First-principles data

Calculations on the Sc3AuIn2 (101) surface (No. 123) (12.7 Å thick film) with r2SCAN+SOC yield a work function of 3.68 eV.
Calculations on the Y3Au2Ag3 (10-10) surface (No. 189) (6.4 Å thick film) with WC yield a work function of 2.92 eV.
With r²SCAN, we obtain for the Nb2Co2In (100) surface (No. 127) (14.0 Å thick film) a work function of 4.15 eV.
With HSE, we obtain for the Mg4RhPd2Au (11-20) surface (No. 166) (11.1 Å thick film) a work function of 4.13 eV.
With r²SCAN, we obtain for the (110) surface of FePt5 (P4/mmm) (7.7 Å film) a work function of 5.37 eV.
With vdW-DF-C09, we obtain for the (10-10) surface of CaPd2Sn (P63/mmc) (11.8 Å film) a work function of 3.30 eV.
Calculations on a (10-10) film of ScAuSn (~8 Å thick, indexed on the ordered crystal's axes, outermost Au replaced by Pd) with HSE yield a work function of 4.61 eV.
Calculations on the LiNbFeSn (110) surface (No. 216) (8.6 Å thick film) with r²SCAN yield a work function of 3.49 eV.